[rev-vdW-DF2] reaction RuCp2* → Ru(Cp)* + (Cp)* on Ru(10-15) precovered with 8.9 O per nm², supercell area of 1.69 nm² (remark: the layer has a lower arrangement that the search missed; the layer rearranges into a higher form than its reference, and a lower one may exist; the search may have missed a lower arrangement of the layer): Ru-C separation at the saddle point for the dissociating bond = 2.83 Å, transition-state imaginary-mode wavenumber with immobile slab atoms, sign dropped = 53 cm⁻¹, Bader charge on the adsorbate in the transition state (net) = -0.04 e, ΔE_ZPE‡ for the forward reaction = -0.06 eV